First-principles data

PET-OMat-S (machine-learned potential) predicts that tetragonal FePd9Zn2 (space group P4/mmm) has an E_f of -0.25 eV per atom.
r²SCAN predicts that rhombohedral LiBi2NbO6 (space group R3) has an E_f of -2.05 eV per atom.
GGA-PBEsol predicts that tetragonal Sc2NbSb (space group P4/mmm) has an E_f of -0.37 eV per atom.
PET-OMAD-S (machine-learned potential) gives orthorhombic Sn2BiSbSe5 (space group Cmc21) an E_f of -0.28 eV per atom.
PBEsol+D3(BJ) gives rhombohedral Mg2AgO6I (space group R3) (remark: doubtful: it includes the strain energy of another functional's geometry) an E_f of -1.40 eV per atom.
GGA-PBEsol gives orthorhombic NaSr2Pb2B3N6 (space group Fmmm) an E_f of -0.61 eV per atom.
PET-MAD-S 1.6 (machine-learned potential) predicts that orthorhombic Cu2HgGeSe2Te2 (space group Amm2) has an E_f of -0.21 eV per atom.
vdW-DF2 gives hexagonal La4PdCuZn2 (space group P-6m2) an E_f of -0.37 eV per atom.
r²SCAN gives tetragonal Ti5CuAl4 (space group P4/mmm) an E_f of -0.38 eV per atom.
SCAN predicts that trigonal KMoOsO6 (space group P312) has an E_f of -1.68 eV per atom.
HSE predicts that tetragonal Ag2Ni5 (space group I4/mmm) (remark: doubtful: the cell isn't fully relaxed) has an E_f of 0.09 eV per atom.
Measurements on InSb (cubic, F-43m) find a formation enthalpy of -30.5 kJ/mol (298 K). AM05 gives InSb (space group P-6m2) an E_f of 0.08 eV per atom.
r²SCAN+D3(BJ) predicts that triclinic C10H10Br2CdN6O2 (space group P-1) (remark: doubtful: it includes the strain energy of another functional's geometry) has an E_f of -0.32 eV per atom.
HSE predicts that Nb2MoNi (space group Fm-3m) (remark: doubtful: a missing or small moment may come from starting with too little spin, or none) has an E_f of 0.01 eV per atom.
GGA-PBEsol predicts that monoclinic TlCuTiS3 (space group P21/m) has an E_f of -0.89 eV per atom.
r²SCAN+SOC gives orthorhombic ordered ScSe0.2S0.8 (space group Immm) an E_f of -2.07 eV per atom.
LDA gives trigonal Ir3CuAl6 (space group P3m1) (remark: doubtful: it includes the strain energy of another functional's geometry) an E_f of -0.69 eV per atom.
LDA gives triclinic C14H14F2N2OZn (space group P-1) (remark: doubtful: it includes the strain energy of another functional's geometry) an E_f of -0.29 eV per atom.
rMS-RPBEl predicts that monoclinic Nb2As2P (space group Cm) (remark: doubtful: it includes the strain energy of another functional's geometry) has an E_f of -0.53 eV per atom.
BEEF-vdW gives monoclinic CaY2Au2AgIn3 (space group Cm) (remark: doubtful: it includes the strain energy of another functional's geometry) an E_f of -0.58 eV per atom.
SevenNet-0 (machine-learned potential) predicts that tetragonal MoCu8 (space group I4/mmm) has an E_f of 0.13 eV per atom.
GGA-PBEsol gives hexagonal CuAg6Sb2 (space group P-62m) an E_f of 0.16 eV per atom.
SevenNet-0+D3(BJ) (machine-learned potential) predicts that orthorhombic Cs2CdSe2 (space group Ibam) has an E_f of -1.03 eV per atom.
GGA-PBEsol predicts that tetragonal B7N4P3 (space group I-4m2) has an E_f of -0.56 eV per atom.